Computed values

compound & space group & case & method & remark & formation energy per step-edge period [meV] & ledge energy per unit length [meV/Å] \\
\hline
Co & P6$_{3}$/mmc, No. 194 & alternating A- and B-type close-packed steps on the (0001) surface, unreconstructed, one layer high, from the vicinal (0 1 -1 10) surface with terraces 10.6 Å wide, mean of two alternating steps & RPBE on rescaled PBEsol geometries & the same calculation in r2SCAN+rVV10 missed its lab check & 392 & 155.9 \\